Simulation summary

GGA-PBEsol gives a single Ag adatom on bare C54-TiSi2(001) (including any reaction with the surface) (remark: the same calculation in r2SCAN+rVV10 missed its lab check; may include a change of the surface itself; it reacts with the surface, and a lower structure may well be missing; the thin slab distorts; the surface is metastable, as it has a lower form) a binding energy relative to the free atom (positive = bound) of 3.03 eV.
HSE06+D3(BJ)//r2SCAN+rVV10 predicts that a single Mg adatom on bare Si(100), with buckled dimers (p(2×2)) (unreacted with the surface) (remark: the same calculation in r2SCAN+rVV10 missed its lab check; may include a change of the surface itself) has a binding energy relative to the free atom (positive = bound) of 2.03 eV.